Computed values

harmonic transition-state theory on rev-vdW-DF2 predicts that CHC(CH)N* → CHCCH* + N* on Co/Si-terminated CoSi$_2$(110) (remark: this method missed its lab check on barriers; the surface itself rearranges) has a log10 of the forward rate constant in s⁻¹ (200 °C) of -5.5, a log10 of the forward rate constant in s⁻¹ (300 °C) of -2.2, a log10 of the forward rate constant in s⁻¹ (400 °C) of 0.1 and a log10 of the backward rate constant in s⁻¹ (300 °C, per site at unit coverages) of 9.4.
PBEsol on HSE06 geometries predicts that vanadium at the B position in cubic BN (space group F-43m) (charge -1, spin 3/2, about C3v symmetry, nucleus: B with 4 N at 1.50 to 1.59 Å, 2.57 Å from the atom with the most spin, mean of 3 alike) (remark: the sign means little, as η is near 1) has a quadrupole coupling eQVzz/h of ¹¹B of 0.44 MHz.
r2SCAN+rVV10 predicts that the band of the bend of OH bonded to Si (mixed with the Si-O stretch of OH bonded to Si; motion of the slab's own bonds; one mode per cell) at the reacting site before the step O-MoCl4* + H2S → O-MoCl3(SH)* + HCl (earlier: MoCl5 binds at O-H and loses Cl as HCl) on α-cristobalite SiO$_2$(101) slab bearing 4.9 single silanols (≡Si-OH) per square nanometer of surface (1.6 nm² cell) (remark: not checked against measurements) has an infrared intensity (per cell, field normal to the surface) of 4.8 km/mol.
optB88-vdW//rev-vdW-DF2 gives the reaction Ru(acac)2(CO)2* + O* → Ru(acac)2(CO)* + CO2* on Ru(0001) precovered with 7.5 O per nm² (1.59 nm² cell, acac: acetylacetonate) (remark: the same calculation in rev-vdW-DF2 missed its lab check on clean surfaces' barriers; only an estimate, as no saddle converged) an activation barrier from the separately adsorbed reactants of 1.77 eV.
HSE06 on r2SCAN+rVV10 geometries gives non-polar orthorhombic HfO$_2$ (space group Pbcn) co-doped with 6.25 cat.% Al and 6.25 cat.% Nb (clamped to the polar phase's (001) plane at -2% biaxial strain, in its own lowest orientation, one quasi-random Hf28Al2Nb2O64 cell) (remark: not checked against measurements) an energy relative to the polar Pca21 film of -77.0 meV per formula unit.
rev-vdW-DF2 + harmonic transition-state theory predicts that outward diffusive transport of boron at the stepped (211)-oriented Ir surface (1.4 B atoms/nm², from its most stable site 2.15 to 4.3 Å deep to that up to 2.15 Å deep) (remark: not checked against measurements) has a log10 of the rate constant in s⁻¹ (200 °C) of -4.8, a log10 of the rate constant in s⁻¹ (300 °C) of -1.7 and a log10 of the rate constant in s⁻¹ (400 °C) of 0.6.
transition-state theory on r2SCAN+rVV10 gives the reaction Si-O + CH3OH → Si-OCH3 + H-O of one molecule with one Si-O bond in amorphous phase of Zn$_2$SiO$_4$ (at one 1.65 Å bond picked as typical, with the attacked Si bonded to 4 O, and the leaving O to 1 Si and 2 Zn at angles of 90° and 161° to the bond) (remark: not checked against measurements; a learned potential made the glass; other bonds change too; the search is unsure in glasses with a metal; the attacked bond doesn't fully break; includes a lasting rearrangement of the glass; no tunnelling or back reaction) a log10 of the rate per bond in s⁻¹ (in equilibrium with the gas at 1 bar, 400 °C) of -16.1 and a log10 of the rate per bond in s⁻¹ (in equilibrium with the gas at 1 bar, 900 °C) of -8.0.
harmonic transition-state theory on optB88-vdW//rev-vdW-DF2 predicts that the elementary step Rh(cyclo[C(CHCH$_3$)CHCHCHCH])(CHD)* → Rh(CHD)* + cyclo[C(CHCH$_3$)CHCHCHCH]* over Rh(111) (chd: 1,3-cyclohexadiene) (remark: the same calculation in rev-vdW-DF2 missed its lab check on barriers) has a log10 of the backward rate constant in s⁻¹ (300 °C, per site at unit coverages) of 3.6.
PBEsol ΔSCF on r2SCAN+rVV10 geometries gives a Sn atom (in C6H18N3Sn; bonded to 3 N, and to Si of the surface) of the adsorbed product of the step Si-H* + Sn(NMe2)4 → Si-Sn(NMe2)3* + HNMe2 on dimerized (100) surface of Si$_{0.5}$Ge$_{0.5}$ with (2×1) periodicity and one hydrogen atom adsorbed on each dimer atom (coverage 0.82 per nm²) (remark: not checked against measurements; one random arrangement of the alloy; the product may have lower forms) a core-level Sn 3d5/2 binding-energy shift (relative to Sn bonded to 4 N in gaseous Sn(NMe2)4) of -1.32 eV.
r2SCAN meta-GGA gives an O atom (bonded to 2 Ga and 1 Zn at 1.80 to 2.10 Å) in amorphous Ga-Zn-O with Ga:Zn = 5:1 (defect-free, quenched sample 7) (remark: such values missed their lab check; a learned potential made the glass) a quadrupole coupling C_Q of ¹⁷O of 5.18 MHz and a field-gradient asymmetry η of 0.28.
r2SCAN meta-GGA predicts that a Ga atom (with a share of the trapped electrons; neighbours O at 1.90, 1.96 and 1.97 Å; nearest metal Ga at 2.73 Å; 1.25 Å from the defect) at an O vacancy (charge 0; the missing O was bonded to 4 Ga; nearest metals Ga at 1.2 Å, Ga at 1.7 Å, Ga at 2.2 Å, Ga at 2.5 Å and Ga at 3.5 Å) in Ga$_2$O$_3$ (amorphous) (remark: such values missed their lab check; a learned potential made the glass) has a quadrupole coupling C_Q of ⁷¹Ga of -16.9 MHz and a field-gradient asymmetry η of 0.68.
PBEsol + transition-state theory with r2SCAN vibrations predicts that the Si vacancy in tetragonal WSi$_2$ (space group I4/mmm) (remark: the same calculation in r2SCAN missed its lab check on diffusion in compounds) has a log10 of the defect's own diffusion coefficient in cm²/s at 300 °C (in the basal plane) of -7.7.
ωB97X-D3(BJ) predicts that the reactant complex of the gas-phase protolysis Ti(OH)2F2 + H2O → Ti(OH)3F + HF (singlet) has an entropy at 298 K and 1 bar relative to the separated reactants of -158.9 J/(mol K) and a total Hirshfeld charge on the first reactant's atoms of -0.18 e.
r2SCAN meta-GGA gives an In atom (neighbours O at 2.08, 2.10, 2.16 and 2.20 Å; H at 1.88 Å; nearest metal In at 3.23 Å; 1.88 Å from the defect) at an O vacancy holding one H (charge +1; as H on metal; the missing O was bonded to 3 In; nearest metals In at 2.1 Å, In at 2.2 Å, In at 2.3 Å, In at 3.1 Å and In at 3.2 Å) in In$_2$O$_3$ (amorphous) (remark: such values missed their lab check, which had only other elements; a learned potential made the glass) a quadrupole coupling C_Q of ¹¹⁵In of 265 MHz and a field-gradient asymmetry η of 0.31.
r2SCAN+rVV10 gives ZB Zn$_{0.67}$Mg$_{0.33}$O containing yttrium dopants on 12.5% of cation sites and compensating cation vacancies at a site fraction of 6.25% (stress-free, one quasi-random Zn23Mg16Y6O48 cell) a mean Bader charge of Zn of 1.25 e, a mean Bader charge of Mg of 1.73 e, a mean Bader charge of Y of 2.18 e and a mean Bader charge of O of -1.45 e.
r2SCAN meta-GGA predicts that a Zn atom (bonded to 4 O; 3.97 Å from the defect) at an O vacancy holding one H (charge -1; as H on metal; the missing O was bonded to 1 In and 2 Zn; nearest metals Zn at 1.8 Å, In at 2.4 Å, Zn at 2.4 Å, In at 3.4 Å and Zn at 3.7 Å) in amorphous In-Zn-O with In:Zn = 1:1 (remark: not checked against measurements; a learned potential made the glass; it may ionize in a larger cell; metals trap two of the electrons, and in HSE06 such forms are almost never as stable as charge +1; without the cell's charged background, about 0.2 eV higher per unit of positive charge; with the core hole its sign may differ) has an initial-state Zn 1s binding-energy shift (relative to its element's mean in the defect-free film) of -0.35 eV and an initial-state Zn 1s binding-energy shift (relative to the same atom without the defect) of 0.10 eV.
HSE06-D3(BJ) on r2SCAN+rVV10 geometries predicts that one N$_2$ molecule on free-standing 1L 1H-WS$_2$ with a closest-spaced pair of S vacancies, one in the upper and one in the lower face (at the transition state for passing through) (remark: the top is a crossing of two spin states, not a saddle; the spin crossing may be too high; the gas bonds to the opening on its way, and may stay there; the molecule splits and forms again on the way; the molecule can also react with the sheet) has a calculated gap between the filled and empty levels at Γ (in a periodic sheet of 79 atoms) of 1.05 eV.
r2SCAN+rVV10 gives the etch step (*NH)2(*O)Si(OH) + H2O(g) → (*NH)(*O)Si(OH)2 + *NH2 (H2O breaking the Si-N back bond, with a neighbouring group of the surface as the proton's relay) on amorphous Si2N2O with 1.7 NH2, 3.4 OH and 3.4 NH per nm² (at the Si that starts bonded to O at 1.62, O at 1.66, N at 1.70 and N at 1.73 Å, whose 1.73 Å bond breaks, 1.18 nm² cell) (remark: its edge-sharing tetrahedra may be unusually reactive; one patch of a glass that a learned potential made; one site of one small amorphous model; the surface is metastable, as it has a lower form) a length of the new Si-O bond in the product of 1.63 Å, a length of the new O-H bond in the product of 0.97 Å and a length of the new N-H bond in the product of 1.01 Å.
binary-encounter-Bethe (BEB) theory on G0W0 levels//ωB97X-D3(BJ) gives gaseous BH(NMe2) (name: (dimethylamido)hydridoboron) (remark: not checked against measurements) a total electron-impact ionization cross section at 50 eV of 10.2 Å², a total electron-impact ionization cross section at 70 eV of 10.7 Å², a total electron-impact ionization cross section at 100 eV of 10.4 Å², a total electron-impact ionization cross section at 200 eV of 8.13 Å², a total electron-impact ionization cross section at 500 eV of 4.74 Å² and a total electron-impact ionization cross section at 1000 eV of 2.86 Å².
r2SCAN on HSE06 geometries predicts that Ca on Zr's site next to a vacancy of O in monoclinic ZrO2 (space group P21/c) (charge +1, spin 1/2, on the O site with 3 Zr at a mean 2.09 Å, about C1 symmetry, nucleus: O with 3 Zr at 2.05 to 2.22 Å, 2.53 Å from the atom with the most spin) (remark: this charge is never the stable one; in a test radical the isotropic part was over 25% off the all-electron value) has an isotropic ¹⁷O hyperfine coupling a of -24.1 MHz and an axial ¹⁷O hyperfine coupling b (A∥ = a + 2b) of -19.7 MHz.
HSE06-D3(BJ)//r2SCAN+rVV10 gives the reaction H2S → SH* + H* (dissociative adsorption) on InP(110) clean surface (1.47 nm² cell) (remark: not checked against measurements) an adsorption energy before reaction (negative if bound) of -0.97 eV and a reaction energy (from the separated reactants to the product) of -1.25 eV.
r2SCAN meta-GGA predicts that cubic CuI (space group F-43m) (in tension along [100], other stresses relaxed) has a distance between the Cu-I neighbours that the load stretches most (at 27.5% tensile strain) of 2.739 Å.
r2SCAN+rVV10 gives P/Mo(211) (single adatom) (remark: this method missed its lab check on barriers; the slab's magnetism may be an artefact) a hopping diffusion barrier in the easiest direction of 0.625 eV and a hopping diffusion barrier in the second easiest direction of 1.345 eV.
r2SCAN meta-GGA gives an In atom (with a share of the trapped electrons; neighbours O at 2.10, 2.29, 2.37 and 2.45 Å; H at 2.22 Å; nearest metal Ga at 2.71 Å; 1.76 Å from the defect) at an O vacancy with one H 2.8 Å away (charge -1; as H on metal; the missing O was bonded to 2 In and 2 Ga; the metals nearest to the vacant site are In at 1.8 Å, Ga at 1.9 Å, In at 2.2 Å, Ga at 2.5 Å and Ga at 3.6 Å) in amorphous In-Ga-O with In:Ga = 2:1 (remark: such values missed their lab check, which had only other elements; a learned potential made the glass; metals trap two of the electrons, and in HSE06 such forms are almost never as stable as charge +1; includes a lasting rearrangement of the glass) a quadrupole coupling C_Q of ¹¹⁵In of -430 MHz and a field-gradient asymmetry η of 0.21.